Calculated properties

β-Si<sub>3</sub>N<sub>4</sub>(0001) slab whose surface carries 6.0 F atoms and 6.0 NH species per nm², ligand transfer F* + AlCl(CH3)2 → CH3* + AlFCl(CH3), which hands CH3 to a top Si atom (originally bonded to 3 N and 1 F), 1.50 nm² surface cell
functional: rev-vdW-DF2//r2SCAN+rVV10
remark: not checked against measurements
energy of adsorption before the reaction step (negative if bound): -0.75 eV
ΔE<sub>rxn</sub> (separated reactants → separated products): -0.29 eV
energy of the adsorbed products relative to the separated reactants, before desorption: -0.67 eV
energy to desorb the gaseous product: 0.38 eV

Si(110), with one H on each top Si atom, etch step (*Si)(*SiH)2Si(CH3) + H2O(g) → (*Si)(*SiH)Si(CH3)(OH) + *SiH2 (H2O breaking the Si-Si chain bond), 1.25 nm² cell
functional: HSE06-D3(BJ)//r2SCAN+rVV10 with a CCSD(T) cluster correction
remark: not checked against measurements
energy change on adsorption of the intact reactant (negative if bound): -0.15 eV
energy of reaction (infinitely separated reactants to product): 0.71 eV

bare α-quartz SiO2(0001), closed by siloxane bridges, etch step (*O)SiF3 + H2O(g) → *OH + SiF3(OH)(g) (H2O breaking the last Si-O back bond; once the site has reacted with 3 HF), 1.44 nm² cell
functional: RPBE//r2SCAN+rVV10
remark: not checked against measurements
energy change on adsorption of the intact reactant (negative if bound): -0.23 eV
ΔE (separated reactants → separated products): -0.21 eV
ΔE on going from isolated reactants to isolated products at the preferred site among those tested: -0.23 eV
reaction energy ΔE<sub>r</sub> (free reactants to adsorbed products, desorption excluded): -0.29 eV
E<sub>des</sub> of the gaseous product: 0.08 eV

OH-terminated amorphous InGaZnO<sub>4</sub> (6.9 OH nm⁻²), reaction O-H* + GaEt3 → O-GaEt2* + C2H6 (first ligand exchange), 1.16 nm² supercell
functional: RPBE//r2SCAN+rVV10
remark: not checked against measurements; one patch of a glass that a learned potential made
energy change on reactant adsorption (adsorbed minus separated): 0.15 eV
ΔE<sub>rxn</sub> (separated reactants → separated products): -1.34 eV
final-state energy with the by-product desorbed, referenced to the isolated reactants (best site found): -1.31 eV
energy of reaction with all products still adsorbed, relative to the isolated reactants: -0.97 eV
energy of desorption of the volatile reaction product: -0.37 eV

unpassivated Pd(111) surface, reaction CoCp(CO)2 → Co(C5H5)(CO)* + CO* (dissociative adsorption), 1.05 nm² surface cell
functional: rev-vdW-DF2//r2SCAN+rVV10
remark: not checked against measurements; its electronic state is in doubt
energy of adsorption before reaction, with negative values for bound states: -2.46 eV
E<sub>rxn</sub> (product vs. separated reactants): -2.99 eV

(100) surface of Si<sub>0.5</sub>Ge<sub>0.5</sub> in the 2×1 reconstruction with one Cl at each end of every dimer, etch step (*Ge)(*Si)GeCl2 + HCl(g) → (*Ge)GeCl3 + *SiH (HCl breaking the Ge-Si back bond; once the site has reacted with 1 HCl), Ge site (starting bonds Cl 2.17, Cl 2.18, Si 2.41, Ge 2.45 Å) whose 2.41 Å bond is broken, cell area 1.22 nm²
functional: HSE06-D3(BJ)//r2SCAN+rVV10
remark: not checked against measurements; includes the strain of a crowded layer; one random arrangement of the alloy
energy change on adsorption of the intact reactant (negative if bound): -0.20 eV
energy of reaction (infinitely separated reactants to product): -0.27 eV

GaP(110) (clean surface), reaction NH3(g) → NH2* + H* (dissociative adsorption; NH2 goes to the Ga atom and H to the P atom) at two bonded surface atoms (bare Ga and bare P), 1.25 nm² supercell
functional: r2SCAN+rVV10
remark: not checked against measurements
energy change on reactant adsorption (adsorbed minus separated): -1.46 eV
energy change on forming the product from the separated reactants: -0.51 eV

hydroxylated wurtzite ZnO(0001) facet with bridging OH groups at a density of 5.6 per square nanometre, reaction O-ZnCl* + H2O → O-Zn(OH)* + HCl (co-reactant's ligand exchange; following O-H* + ZnCl2 → O-ZnCl* + HCl; the grafted Zn is bonded to one O and one OH of the surface), 1.08 nm² supercell
functional: HSE06-D3(BJ)//r2SCAN+rVV10
remark: not checked against measurements; includes a rearrangement of the surface; the polar slab has an unscreened field; the reference surface relaxed to a lower form; the surface rearranged as it relaxed
energy change on reactant adsorption (adsorbed minus separated): -1.46 eV